Calculated properties

Q: What does r²SCAN give for Mg2SeTe in I-42d (at 6 GPa)?
A: The cell volume per atom is 26.6 A^3/atom.

Task: estimate the r²SCAN result for Al₃PtLa₂ in R3̄m.
Answer: cell volume per atom 21.2 A^3/atom

Q: What does BEEF-vdW give for Pd₃Au in I4/mmm?
A: The cell volume per atom is 16.4 A^3/atom.

Q: What does r²SCAN give for Zn₃MnTe₄ in P4̄2m (biaxially strained by -0.8% in the (110) plane)?
A: The cell volume per atom is 29.0 A^3/atom.

Task: estimate the r²SCAN result for ordered Ca₂NCl₀.₅I₀.₅ in P6̄m2 ([112̄0] axis strained uniaxially by -3%).
Answer: cell volume per atom 20.5 A^3/atom

Task: estimate the GGA-PBEsol result for Cu₂MgBa in R3̄m.
Answer: cell volume per atom 23.8 A^3/atom

Q: What does BEEF-vdW give for Tl₃IBr₂ in Immm?
A: The cell volume per atom is 43.4 A^3/atom.

Q: What does PET-OMat-S (machine-learned potential) give for Ga₂InP₃ in I4̄m2 (biaxially strained by -3% in the (001) plane)?
A: The cell volume per atom is 21.9 A^3/atom.